YLu3W4N12 in C2, No. 5
functional: GGA-PBEsol
energy of mixing ΔE_mix (reference states: YWN3 and LuWN3, both in space group C2/c): 6.269 meV per atom

Y3LuW4N12 in C2
functional: HSE
energy of mixing ΔE_mix (reference states: YWN3 and LuWN3, both in space group C2/c): -4.162 meV per atom